First-principles data

| Compound | Space group | Case | Functional | Result |
|---|---|---|---|---|
| RbNa4I5 | C2/m | (100) surface, 13.4 Å film | r²SCAN | EA 2.2 eV |
| Au1 Pd2 Rh1 Sc4 | R-3m | - | GGA-PBEsol | C33 187.7 GPa; C44 41.12 GPa; Hill-averaged Poisson ratio 0.352; longitudinal sound speed in the polycrystalline material 4.723 km s⁻¹; polycrystalline shear wave velocity 2.259 km s⁻¹; θD^el 291.2 K |